## Ca3Fe3Si2SbO14 [P321], neutral Si vacancy, 46-atom cell
PBE0-1/3 results
remark: not the ground state; doubtful
theoretical largest energy gap near the Fermi level: 3.109 eV
theoretical E_LUMO − E_HOMO: 3.109 eV
total magnetization of the cell: 26 Bohr magnetons
largest atomic spin magnetic moment: 4.107 Bohr magnetons

## CuRh3Sc4 [P4/mmm, #123], neutral interstitial nitrogen, 32-atom cell
DFT-PBEsol results
density of electronic states g(E) within roughly 0.4 eV on either side of the Fermi level: 0.459 states/eV per atom

## ordered Mg0.25Hg0.25Zn0.25Cd0.25S [Cm, #8]
PET-OMat-S (machine-learned potential) results
volume: 24 Å^3/atom

## TiSbP3 [Pm]
SevenNet-0 (machine-learned potential) results
ΔH_f: -0.3 eV/atom

## RaAs2O6(10-11) [P-31m, #162], 10.4 Å film
hybrid DFT (HSE06) results
theoretical bandgap energy: 4.8 eV

## TiPbO3 [C2/c, #15], tin-on-lead substitution (site 2 of 2), 1 in 8
DFT-PBEsol results
substitution energy E_sub: -0.2 eV

## Co5Rh2(11-20) [R-3m, #166], 6.4 Å film
DFT-PBEsol results
avg. NN distance r_NN: 2.384 angstrom
distance between the top and bottom atomic planes of the slab: 5.129 angstrom
smallest interatomic separation: 2.309 angstrom

## IOF3 [P2_12_12_1, #19], tin-on-iodine substitution, 12.5% Sn
r2SCANh results
theoretical largest energy gap near the Fermi level: 2.550 eV
theoretical E_LUMO − E_HOMO: 1.897 eV
total magnetization of the cell: 1 Bohr magnetons
largest atomic spin magnetic moment: 0.210 Bohr magnetons

## SrPbO2 [P4/mmm]
DFT-PBEsol results
volume: 17 Å^3/atom

## Tl2ReCl2Br4 [C2/m], (110) surface, 5.7 Å film
hybrid DFT (HSE06) results
remark: not the ground state
magnetic moment: 0.3 μB per atom

## AlAgS2 [P3m1, #156], mercury-on-aluminum substitution, 1 in 9
hybrid DFT (HSE06) results
theoretical largest energy gap near the Fermi level: 2.208 eV
theoretical E_LUMO − E_HOMO: 0.000 eV
experimental value: undoped AlAgS2 (chalcopyrite, I-42d): band gap 3.13 eV

## ordered BaS0.2Se0.8(100) [Immm, #71], 9.2 Å film
HISS results
theoretical lowest direct band-gap energy E_dir: 3.109 eV

## Ge [P43212], Bi substituting for Ge (site 1 of 2), 1 in 48
DFT (r2SCAN) results
substitution energy E_sub: 1.2 eV

## ordered Zr0.75Ti0.25Se0.25Te1.75 [P3m1, #156], neutral tellurium-site vacancy (site 4 of 7), 36-atom cell
DFT (LDA) results
density of electronic states g(E) within roughly 0.4 eV on either side of the Fermi level: 0.537 states/eV per atom

## T2-Ta5B2Si, neutral tantalum-site vacancy (4-fold site), 32-atom cell, from the pure elements
r2SCAN-L results
remark: doubtful: it includes the strain energy of another functional's geometry
E_form: 2.6 eV

## HfSe2, chlorine-on-selenium substitution in a sheet, 1 in 32
DFT (r2SCAN) results
theoretical largest energy gap near the Fermi level: 1.076 eV
theoretical E_LUMO − E_HOMO: 0.000 eV

## ordered In0.5Al0.5Se [C2/c, #15]
r2SCAN+rVV10 results
hole effective mass (harmonic mean over directions): 0.419 m0

## ordered Ga0.5Al1.5NAs [Pm, #6], tin-on-aluminum substitution (site 1 of 3), 1 in 12
r2SCAN+D3(BJ) results
substitution energy E_sub: 2.3 eV

## InAl5PAs5 [R3, #146]
PET-OMAD-S+D3(BJ) (machine-learned potential) results
volume: 23 Å^3/atom

## MoTaN(110) [P4/nmm, #129], 6.5 Å film
DFT (r2SCAN) results
density of electronic states g(E) within roughly 0.2 eV on either side of the Fermi level: 0.495 states/eV per atom

## ordered Cd0.5Zn0.5S0.8Se0.2 [Cm, #8], neutral sulfur-site vacancy (site 4 of 8), 40-atom cell, from the pure elements
DFT-PBEsol results
E_form: 2.6 eV

## Hf3ZrTi2N4 [Cm]
DFT (r2SCAN) results
density: 9.868 g/cc
avg. NN distance r_NN: 2.111 angstrom
lattice parameter a: 10.07 angstrom
b lattice parameter: 4.621 angstrom
c-axis length: 6.165 angstrom
conventional-cell β: 114.1 deg

## WFe5Al4 [P4/mmm]
DFT-PBEsol results
magnetic moment: 0.1 μB per atom

## Zn2HgTe3(100) [I-4m2, #119], 4.4 Å film
DFT (r2SCAN) results
EA: 3.4 eV

## stannite-type ZnCu2SiTe4, rhenium-on-copper substitution, 1 in 10
TM results
remark: doubtful: the moment doesn't fit the electron count, so bands are partly filled on this k-mesh
theoretical E_LUMO − E_HOMO: 0.000 eV

## Zr7In [Fm-3m], neutral Zr interstitial, 32-atom cell, In-rich
hybrid DFT (HSE06) results
remark: doubtful: it includes the strain energy of another functional's geometry
E_form: 3.3 eV

## Ba3Sr3TiO8 [C2/m]
OFR2 results
remark: doubtful: it includes the strain energy of another functional's geometry
ΔE_mix vs. Fm-3m Sr6TiO8 and Fm-3m Ba6TiO8: 25.19 meV/atom

## ScTeSe4 [C2/m], sheet, 2 layers
HSE12s+SOC results
density of electronic states g(E) within roughly 0.2 eV on either side of the Fermi level: 0.405 states/eV per atom

## monoclinic LaTaO4 [P21/c], (001) surface, 11.5 Å film
DFT-PBEsol results
ionization potential: 5.7 eV

## TlSm(110) [Pm-3m, #221], 11.0 Å film
SevenNet-l3i5 (machine-learned potential) results
surface energy per unit area: 0.5 J/m²

## AgPt2B [P2_1/m, #11], zinc-on-silver substitution, 1 in 8
BLYP results
remark: doubtful: it includes the strain energy of another functional's geometry
substitution energy E_sub: -0.7 eV

## HfGa7 [Fm-3m]
DFT (r2SCAN) results
density of electronic states g(E) within roughly 0.4 eV on either side of the Fermi level: 0.442 states/eV per atom